First-principles data

According to rev-vdW-DF2, Hf(BH4)4 in the solid state (hypothetical molecular crystal built by substitution in the Zr analogue's structure, P-43m, 1 f.u. in the primitive cell) (remark: this method missed its lab check on differences between like compounds; the crystal has an imaginary mode) has a ZPE(gas) − ZPE(crystal) of -1.0 kJ mol⁻¹.
At the r2SCAN on HSE06 geometries level, Mo_i in monoclinic HfO2 (charge +1, spin 1/2, about C1 symmetry, nucleus: O with 4 Hf at 2.15 to 2.40 Å and 1 Mo at 2.20 Å, 2.2 Å from the atom with the most spin) shows a ¹⁷O quadrupole coupling constant of -2.14 MHz and a local spin population from Voronoi analysis of 0.021 electrons.
At the HSE06-D3(BJ)//r2SCAN+rVV10 level, the etch step (*O)2Si(OH)2 + H2O(g) + NH3(g) → (*O)Si(OH)3 + *OH + NH3(g) (H2O breaking the Si-O back bond, with NH3 as the proton's relay; once the site has reacted with 1 H2O) on amorphous SiO2 with 4.1 OH per nm² (at the Si that starts bonded to O at 1.61, O at 1.63, O at 1.63 and O at 1.63 Å, whose 1.63 Å bond breaks, 1.45 nm² cell) (remark: r2SCAN+rVV10 missed its lab check on barriers; a higher saddle may lie on the way; one patch of a glass that a learned potential made; one site of one small amorphous model; the surface is metastable, as it has a lower form) shows an intrinsic activation barrier (referenced to the adsorbed reactants) of 1.23 eV, a relative TS energy (separated reactants = 0) of -0.36 eV, a reverse barrier height (from an intermediate state) of 0.49 eV and a largest forward energy span between any two states of the reaction profile, including desorption of 1.43 eV.
According to DFT (r2SCAN), 3C-SiC (F-43m) with P on 1.56% of the C sites (7.6×10²⁰ cm⁻³) (periodic array of neutral dopants, at the undoped r2SCAN lattice) (remark: not checked against measurements) has an average linear lattice strain if the cell were allowed to relax of 0.291 %, a dopant lattice expansion coefficient β = (Δa/a)/N of 3.85 Å3 and a computed bandgap shift caused solely by the dopants' lattice strain of 0.006 eV.
At the DD-PBE0 level, an O vacancy in amorphous Ga-Zn oxide (Ga:Zn = 1:2) (156-atom sample no. 7) (remark: a learned potential made the glass; not checked against measurements; the highest saddle's energy is only estimated; corrected for the glass's own relaxation) shows a long-range diffusion barrier relative to the most stable site, q = +2 of 1.69 eV.
According to transition-state theory on r2SCAN+rVV10, MoCl5 adsorbed on a full inhibitor layer of aniline (bound by aniline → C6H6N* + H*; 2.7 per nm²), less one molecule per cell, on bare NiSi(010) surface, indexed in Pnma with b as the shortest axis (1.13 nm² surface unit cell) (remark: not checked against measurements; the slab has a lower form; with estimated vibrations) has an activation energy of non-dissociative desorption at 400 °C (Arrhenius) of 3.32 eV, a log10 of the frequency factor for molecular desorption in s⁻¹ at 400 °C of 17.5, a log10 of the molecular desorption rate constant in s⁻¹ at 250 °C of -14.5, a log10 of the molecular desorption rate constant in s⁻¹ at 400 °C of -7.3 and a log10 of the molecular desorption rate constant in s⁻¹ at 550 °C of -2.8.
At the transition-state theory on r2SCAN+rVV10 level, the reaction RuO4 → RuO3* + O* at a full inhibitor layer of pivalic acid (bound by tBuCOOH → C5H9O2* + ½ H2; 3.9 per nm²) on clean (100)-oriented TiN surface (lateral cell area 1.78 nm², under 10 Pa of gas) (remark: not checked against measurements; each molecule is taken to wait as the bound ion; from a constrained structure, not a true saddle; its electronic state is in doubt; the adsorbed precursor is ionized, so this holds only at about one per cell; the reference layer relaxed to a lower form; the top may be a constrained point on the way into the layer; with estimated vibrations) shows an Arrhenius activation energy at 250 °C, relative to the adsorbed state of 1.27 eV, a base-10 logarithm of the Arrhenius A factor for reaction from the adsorbed precursor state in s⁻¹ at 250 °C of 12.1 and a log k (base 10, k in s⁻¹) for the surface reaction from the adsorbed state at 250 °C of -0.2.
According to HSE06 on r2SCAN geometries, a Ga atom (neighbours O at 1.89, 1.89, 1.90, 1.95 and 2.14 Å; nearest metal Ga at 2.87 Å; 4.27 Å from the defect) at an O vacancy holding one H (charge 0; as H on metal; the missing O was bonded to 3 Ga; nearest metals Ga at 1.6 Å, Ga at 1.8 Å, Ga at 2.0 Å, Ga at 3.2 Å and Ga at 3.4 Å) in am-Ga2O3 (remark: a learned potential made the glass; this form is never the stable one in HSE06) has a local s spin magnetization inside the PAW sphere of 0.004 electrons, an on-site p spin magnetisation within the PAW radius of 0.004 electrons and an atomic d spin population ρ_d within the PAW radius of 0.001 electrons.
At the PBEsol ΔSCF on r2SCAN+rVV10 geometries level, a surface Mo atom (bonded to 2 O and 10 Mo, and to O of the adsorbate; 1.1 Å below the adsorbate-free surface's top heavy atom) beside reacted W(CO)6 (split into C5O5W (on Mo and O) and CO (on Mo)) on Mo(110), with half a layer of O in threefold hollows (2×1) (coverage 0.89 per nm²) (remark: its lab check passed, but had no case like this; other products may be lower) shows a Mo 3d5/2 binding energy (referenced to the Fermi level, calibrated to one measured line) of 228.24 eV and a Mo 3d5/2 binding energy shift relative to the substrate peak of 0.34 eV.
At the r2SCAN+SOC level, the hafnium nickel silicide Hf2Ni3Si4 in Cmce, no. 64 (crystal structure from r2SCAN, cell edges a, c, b in order of increasing length) shows a v_F (Fermi-surface average) of 4.13 ×10⁵ m/s.
At the PBE0-D3(BJ) level, the gas-phase reaction MgCp(SiMe3) → MgCp + SiMe3 shows an interatomic distance from magnesium to the silicon atom of the leaving ligand in the reactant of 2.581 Å, a total Wiberg-Mayer bond order to the leaving ligand of 0.73, a relaxed bond force constant k_relaxed for the bond that dissociates of 95 N/m, a Σq_Bader over the atoms of the leaving ligand, reactant state of -0.64 e and an electronic dissociation energy to frozen fragments of 239 kJ mol⁻¹.
At the r2SCAN ΔSCF level, the Sn_Ga–V_Ga pair in ZB GaAs (charge -2, atom: As with 3 Ga at 2.41 to 2.43 Å, 2.2 Å from the defect) (remark: such values missed their lab check; one k-point can split like atoms by about 0.3 eV) shows an As 3d core-level binding energy shift from the defect-free crystal of -1.12 eV, an initial-state As 3d binding-energy shift with respect to the pristine crystal of -1.11 eV and a ΔE_B(As 3d) due to final-state effects (vs. the pristine host) of -0.01 eV.
According to r2SCAN on HSE06 geometries, V_Sn in rutile SnO2 (charge -1, spin 1/2, about C1 symmetry, nucleus: O with 3 Sn at 2.05 to 2.09 Å, 2.57 Å from the atom with the most spin) (remark: the state is in doubt; in a test radical the isotropic part was over 25% off the all-electron value) has a ¹⁷O hyperfine coupling (A_xx + A_yy + A_zz)/3 of -13.0 MHz and a ¹⁷O anisotropic hfi parameter (A∥ − a)/2 of -7.49 MHz.
At the transition-state theory on r2SCAN+rVV10 level, bis(cyclopentadienyl)ruthenium adsorbed on a full inhibitor layer of acetylacetone (enol) (bound by Hacac + NH2* → C5H7O2* + NH3; 3.4 per nm²) on amorphous Si3N4 film surface with NH2 and NH site densities of 4.3 and 4.3 nm⁻², respectively (1.16 nm² surface unit cell) (remark: not checked against measurements; one patch of a glass that a learned potential made; the slab has a lower form; with estimated vibrations) shows an activation energy of non-dissociative desorption at 250 °C (Arrhenius) of 0.52 eV, a log10 of the frequency factor for molecular desorption in s⁻¹ at 250 °C of 16.3, a log10 of the molecular desorption rate constant in s⁻¹ at 150 °C of 10.0, a log10 of the molecular desorption rate constant in s⁻¹ at 250 °C of 11.3 and a log10 of the molecular desorption rate constant in s⁻¹ at 350 °C of 12.1.
At the TASK on r2SCAN geometries level, hexagonal SiC (4H, P6₃mc) with 3.0×10²¹ Te atoms/cm³ occupying 6.25% of the Si positions (ordered neutral k-site dopants, 4 C neighbors, undoped-host lattice (r2SCAN), site sym. m, w/o SOC) (remark: not checked against measurements) shows a computed band gap E_g of the undoped host of 2.955 eV.
According to RPBE//rev-vdW-DF2, adsorbed Ir(C2H4) on Ir(111) with preadsorbed I at 3.9 atoms/nm² (1.03 nm² surface supercell) (remark: the same calculation in rev-vdW-DF2 missed its lab check on clean surfaces) has a formation energy relative to Ir(s), CH4(g) and H2(g) of 2.76 eV and an adsorption energy penalty vs. the clean surface (positive = weaker binding) of 0.27 eV.
According to r2SCAN with half a core hole, an O atom (neighbours Zn at 1.90 Å (which has 4 O), Zn at 1.98 Å (4 O), In at 2.13 Å (5 O), In at 2.57 Å (6 O)) in amorphous In-Zn-O with In:Zn = 1:3 (quenched structure 3, no defects, broadening of 1 eV, energy axis shifted so the ZnO peak matches experiment) (remark: such values missed their lab check; a learned potential made the glass) has a X-ray absorption onset E_onset at the O K edge (0.25 Mb criterion) of 531.52 eV, a normalized first moment of the O K-edge XAS spectrum over 528–548 eV of 538.38 eV, a X-ray absorption peak energy E_p (O K edge, 1st of 2 peaks) of 536.9 eV and an O K-edge XAS peak position (peak 2 of 2) of 542.9 eV.
According to DFT (r2SCAN), Hf solute at the Cu(111)∥bcc-Ta(110) CSL interface (substituting on the most open Cu site, one solute atom per 0.78 nm², matched at 14:10 surface cells, rotated by 10.2°, Ta strained by 3.1% and -2.7%) (remark: not checked against measurements; an idealized interface, with no sites tried inside the Ta) has a solute segregation energy, referenced to a substitutional site in bulk Cu (negative values favour segregation) of -0.28 eV.
According to ωB97X-D3(BJ), the product complex for the gas-phase ligand-exchange reaction ZnCl2 + Al(CH3)3 → Zn(CH3)Cl + Al(CH3)2Cl (S = 0) has a ΔS(298 K, 1 bar) relative to separated reactants of -143.9 J/(mol K), a r_Cl–Al (extra reactant–reactant bond) of 2.30 Å, a Mayer bond order of the additional Cl–Al bond between the two reactants of 0.60 and a net Hirshfeld charge on the first reactant moiety of 0.16 e.
At the r2SCAN + Boltzmann transport level, Si-terminated fluorite CoSi2(100) roughened by a half-monolayer strip of its own atoms between two straight steps (step edges separated by terraces of approximately 15.0 Å, cell area in the surface plane 113 Å²) (remark: this method missed its lab check on pure metals; the bare face reconstructs in this cell) shows a fraction of drift momentum lost in surface scattering, 1 - p (0 if specular) of 0.466, a resistivity size-effect coefficient per surface, Δρ × t, thick-film limit, average over current directions of 7.64 μΩ cm nm, a Δρ_∥·t per surface in the large-thickness limit (current parallel to the steps, along [011]) of 3.86 μΩ cm nm and a per-surface coefficient of the 1/thickness term in thick-film resistivity along [01-1], across the steps of 11.34 μΩ cm nm.
At the transition-state theory on HSE06-D3(BJ)//r2SCAN+rVV10 level, MoOF4 adsorbed on a full inhibitor layer of (dimethylamino)trimethylsilane (bound by SiMe3(NMe2) + H* → SiC3H9* + C2H7N; 2.7 per nm²), less one molecule per cell, on non-crystalline Al2O3 with 7.2 surface OH groups per square nanometer (1.11 nm² surface unit cell) (remark: not checked against measurements; one patch of a glass that a learned potential made; the slab has a lower form; with estimated vibrations) shows an activation energy of non-dissociative desorption at 400 °C (Arrhenius) of 1.43 eV, a log10 of the molecular desorption rate constant in s⁻¹ at 250 °C of 3.7, a log10 of the molecular desorption rate constant in s⁻¹ at 400 °C of 6.8 and a log10 of the molecular desorption rate constant in s⁻¹ at 550 °C of 8.7.
At the ωB97X-D3(BJ) level, gaseous GeMe3(O2CH)⁻ (doublet, in loosely held pieces, anion of: (formato)trimethylgermane) (remark: the ion is at best metastable) shows a zero-point vibrational energy of 3.560 eV.
At the r2SCAN+rVV10 level, the reaction Si-H + NH3 → Si-NH2 + H2 of one molecule with one Si-H bond in hydrogenated amorphous silicon carbonitride (SiCN:H) with 21% H (modelled as Si46N32C26H28) (at one 1.49 Å bond picked for a low product, with the attacked Si bonded to 1 H, 2 N and 1 C, and the leaving H to 1 Si, with the molecule beside it, before it reacts) (remark: the glass is a bond-switching model) shows a Bader charge on Si at the site of attack of 2.88 e, an atoms-in-molecules (AIM) net charge of the leaving hydrogen of -0.67 e, a Bader charge on the N atom of the molecule of -1.20 e and a QTAIM charge of the transferred H atom of 0.41 e.
According to DFT (r2SCAN), P_Si in sinoite (Si2N2O) (charge +1, C1 symmetry, atom: the defect's P, with 1 O and 3 N as neighbours) has a largest eigenvalue of the on-site force-constant matrix (all other atoms held fixed) of 53.1 eV/Å², an on-site force constant along the intermediate principal axis (all other atoms fixed) of 49.5 eV/Å² and a self-force constant along the softest principal axis with the rest of the lattice frozen of 48.2 eV/Å².
At the ωB97X-D3(BJ) level, gaseous Te(NH2)⁺ (triplet, cation of: amidotellurium) (remark: a ground state's spin is unsure) shows a Te Hirshfeld charge of 0.80 e, a sum of Hirshfeld atomic charges in the amido ligand of 0.20 e, a net Hirshfeld spin population at the Te site of 1.64 and a Hirshfeld spin population of the amido group of 0.36.
According to RPBE//r2SCAN+rVV10, the removal of one surface atom as GeF4(g) on initially bare Si0.5Ge0.5(100), with buckled dimers (p(2×2)), after adsorbing 6.5 F per nm² (surface unit cell of 1.23 nm²) (remark: not checked against measurements; a rebuilt layer, which a real surface needn't reach; an upper bound; one random arrangement of the alloy) has a lowest removal energy found among the sites, with any ligands supplied by the surface of 5.19 eV.
According to RPBE//r2SCAN+rVV10, the reaction OH(surface) + HCl(g) → Cl(surface) + H2O(g) on slab of GaN(0001) passivated with OH on ¾ of its uppermost Ga atoms and H2O on the remaining ¼, after one-for-one replacement of OH by Cl to a coverage of 1.0 Cl/nm² (surface unit cell of 1.05 nm²) (remark: not checked against measurements; the polar slab has an unscreened field; the starting surface has a lower form) has an average reaction energy from zero to this coverage of -0.48 eV.
According to r2SCAN+rVV10, the reaction O-Ti(NMe2)3* + H2O → O-Ti(NMe2)2(OH)* + HNMe2 (co-reactant's ligand exchange; following O-H* + Ti(NMe2)4 → O-Ti(NMe2)3* + HNMe2; the grafted Ti is bonded to two O of the surface) on non-crystalline InGaZnO4 with 6.9 surface OH per nm² (surface cell area 1.16 nm²) (remark: one patch of a glass that a learned potential made) has a new Ti-O bond length in the product of 1.95 Å.
At the DD-PBE0 level, interstitial Cl in amorphous In-Ga-Zn oxide (In:Ga:Zn = 1:1:4) (Fermi level at the conduction band minimum, against ½Cl2) (remark: a learned potential made the glass; not checked against measurements) shows a SD of E_form over sites (charge state -1) of 0.28 eV.
At the ωB97M-V//PBE0-D3(BJ) level, the gas-phase reaction TiF4 + H2O → TiF3(OH) + HF (remark: not checked against measurements) shows a reaction enthalpy at 298 K of 39.2 kJ mol⁻¹, a Gibbs energy change on reaction at 298 K and 1 bar of 32 kJ mol⁻¹, a Gibbs energy change on reaction at 500 K and 1 bar of 27 kJ mol⁻¹ and a Gibbs energy change on reaction at 700 K and 1 bar of 22 kJ mol⁻¹.
At the r2SCAN-D4//ωB97X-D3(BJ) level, gaseous FeO(OH)⁺ (quintet, cation of: hydroxooxoiron) (remark: the triplet is spin-contaminated, so the true gap may differ much) shows a quintet-to-triplet electronic energy change of 0.56 eV.
At the binary-encounter-Bethe (BEB) theory on Hartree-Fock orbitals with an ωB97M-V threshold level, gaseous TiCl(OH) (name: chloro(hydroxo)titanium) (remark: not checked against measurements; Hartree-Fock's electronic state may differ from DFT's) shows a total EI cross section (8 eV) of 0.0255 Å², a total EI cross section (10 eV) of 0.194 Å², a total EI cross section (12 eV) of 0.365 Å², a total EI cross section (15 eV) of 1.53 Å², a total EI cross section (20 eV) of 3.54 Å² and a total EI cross section (30 eV) of 6.09 Å².